At the PBEsol level, Mn5Ir (C2/m) (remark: not the ground state) shows a mean first-shell distance ⟨R⟩ for the Mn site of 2.618 Å.